monoclinic Te₄Tl₄Zr (#12), neutral Te monovacancy (VTe) (next to 4 Tl and 2 Zr), 27-atom cell by HSE06 → computed widest gap near the Fermi level 0.946 eV, computed gap between filled and empty levels 0.291 eV
monoclinic In₄N₈ScY₃ (#8), Cd-for-In substitution (CdIn) (site 3 of 4), 1 in 8 by r2SCAN+rVV10 → substitution energy 1.64 eV
YO2 (C2/m), (010) surface, 5.6 Å film by LDA (remark: doubtful: it includes the strain energy of another functional's geometry) → surface energy 1.62 J/m²
monoclinic In₃ScSe₆Y₂(010) surface (#12), 6.0 Å film by HISS → computed band gap 1.08 eV
YScIr (Pnma), (010) surface, 12.7 Å film by r²SCAN → mean distance to the nearest neighbour 2.665 Å, distance between the film's outermost nuclei 10.74 Å, shortest distance between two atoms 2.546 Å
hexagonal Al₃Hf₃Ni₂Pd (#189) by PBEsol → computed band gap 0.00 eV
tetragonal Mg₅Sr (#123), neutral Mg monovacancy (VMg) (site 2 of 3), 54-atom cell by PBEsol → density of states within about 0.4 eV of the Fermi level 0.514 states/eV per atom
monoclinic CoGa₂ (#11), Cd-for-Ga substitution (CdGa) (11-fold site), 1 in 24 by OFR2 → density of states within about 0.4 eV of the Fermi level 0.440 states/eV per atom
tetragonal PtRhTiZn(100) surface (#119), 4.0 Å film by r²SCAN → density of states within about 0.2 eV of the Fermi level 0.640 states/eV per atom
tetragonal B₂CRh₂Th (#139), Ga-for-B substitution (GaB), 1 in 10 by r²SCAN → density of states within about 0.4 eV of the Fermi level 0.218 states/eV per atom
cubic BiGa₄In (#216) by MACE-MPA-0 (machine-learned potential) → formation energy 0.05 eV per atom
tetragonal As₂BeGe(110) surface (#122), 15.3 Å film by HSE06 → ionization energy 5.40 eV
CaLa2ZrO6 (R3), Hf substituting for La (site 2 of 2), 1 in 6 by r2SCAN+SOC → net spin moment of the cell 0.961 μB, largest spin moment on one atom 0.351 μB, largest orbital moment on one atom, in size 0.002 μB
monoclinic BaPd₈Pt₄ (#12), neutral native Pd interstitial (Pdᵢ), 26-atom cell by HSE06 → density of states within about 0.4 eV of the Fermi level 0.705 states/eV per atom
orthorhombic CrMo₄W₄(001) surface (#69), 13.2 Å film by HSE12s → density of states within about 0.2 eV of the Fermi level 0.584 states/eV per atom
monoclinic AlAu₂Cu₄GaMg₈ (#10) by LDA (remark: doubtful: it includes the strain energy of another functional's geometry) → energy of mixing from Mg4AuCu2Ga and Mg4AuCu2Al in the R-3m structure -0.416 meV/atom
LaCu2GaGe (P4/nmm), (100) surface, 6.3 Å film by HSE06 (remark: doubtful) → density of states within about 0.2 eV of the Fermi level 0.425 states/eV per atom
CsH₂N, (110)-oriented film, about 10 Å thick (on the ordered crystal's own axes) by HSE06 → ionization energy 3.55 eV
AgCu2TiS4 (I-42m), Se substituting for S, 1 in 16 by optPBE-vdW (remark: doubtful: it includes the strain energy of another functional's geometry) → substitution energy 0.45 eV
tetragonal Cl₅Cs₂MoO (#107), N-for-O substitution (NO), 1 in 4 by r2SCAN+D3(BJ)-ATM → net spin moment of the cell 3 μB, largest spin moment on one atom 0.480 μB
orthorhombic Al₂As₃In₃P₂(100) surface (#44), 6.2 Å film by HSE06 → ionization energy 5.52 eV
monoclinic Ga₃In₅Se₄Te₄ (#8), neutral Ga on the In site (GaIn) (site 1 of 5), 48-atom cell, from the pure elements by r2SCAN+D3(BJ) → formation energy 0.28 eV
tetragonal MoNb₄(110) surface (#87), 15.4 Å film by HSE12 → work function 3.66 eV
monoclinic Sb₃ScSe₄Te₂ (#6), freestanding sheet, 1 layer by HSE06+D3 (remark: doubtful) → ionization energy 4.97 eV
monoclinic Ga₃Pd₂Y₂ (#12), neutral Pd monovacancy (VPd), 28-atom cell by rSCAN → density of states within about 0.4 eV of the Fermi level 0.559 states/eV per atom
Mg2Cd4S2Te3Se (C2) by r²SCAN → density 5.842 g/cm³, mean distance to the nearest neighbour 2.731 Å, lattice constant a 7.032 Å, lattice constant b 12.44 Å, lattice constant c 7.044 Å, β of the conventional cell 109.1 °
tetragonal PbSe₅Sr₄(100) surface (#87), 9.8 Å film by r2SCAN+rVV10 → electron affinity 2.05 eV
orthorhombic FeNiTi₄(010) surface (#65), 14.3 Å film by r2SCAN+rVV10 (remark: doubtful) → computed band gap 0.00 eV
Pd₂Te₃, (101̄0)-oriented film, about 11 Å thick, with Se for the outermost Te by HSE06 → density of states within about 0.2 eV of the Fermi level 0.223 states/eV per atom
orthorhombic AuSbTl (#33), Ag-for-Tl substitution (AgTl) (site 2 of 2), 1 in 8 by r2SCAN+SOC (remark: doubtful: it includes the strain energy of another functional's geometry) → substitution energy 0.65 eV
orthorhombic Ag₂SeSiTe₂ (#36) by MACE-MPA-0 (machine-learned potential) → volume 29.6 Å³ per atom
Y2Ru2BSi2 (C2/m), C substituting for B, 1 in 4 by r2SCAN+D3(BJ)-ATM → substitution energy 0.19 eV